DFT (r2SCAN) predicts that Sr5TaN4F2 (Amm2) has a formation energy from the elements of -1.85 eV/atom.